Calculated properties

At the learned potential, on a structure that it relaxed and DFT didn't level, a (101) slab of KNaGdTaO5 (P4/nmm) (slab: large) shows an adsorption energy of OH by a learned potential, on a structure that it relaxed and DFT didn't of 2.28 eV. According to learned potential, on a structure that it relaxed and DFT didn't, the (0001) surface of BaAl2O(BO3)2 (R32) has an adsorption energy of OH by a learned potential, on a structure that it relaxed and DFT didn't of 2.17 eV. At the learned potential, on a structure that it relaxed and DFT didn't level, the (110) surface of CaGd2BeO5 (Pna21) (slab: large) shows an adsorption energy of OH by a learned potential, on a structure that it relaxed and DFT didn't of -0.11 eV. According to learned potential, on a structure that it relaxed and DFT didn't, a (11-21) slab of GdNiZn (P-62m) (slab: large) has an adsorption energy of OH by a learned potential, on a structure that it relaxed and DFT didn't of -1.93 eV, an adsorption energy of OOH by a learned potential, on a structure that it relaxed and DFT didn't of 1.53 eV and an adsorption energy of OH less that of OOH by a learned potential, on a structure that it relaxed and DFT didn't of -3.467 eV.